DFT results

## SiCl4(ads) → SiCl3(ads) + Cl(ads) on tetragonal MoSi2(110) (Mo/Si termination)
rev-vdW-DF2 results
remark: the barrier may be too low, as DFT didn't follow the whole path
breaking Si-Cl bond distance at the TS: 4.05 Å
magnitude of the TS imaginary frequency with the slab atoms held fixed: 31 cm-1
total net Bader charge of the adsorbed species in the TS geometry: -1.12 e
ZPE(TS) − ZPE(reactant state): 0.00 eV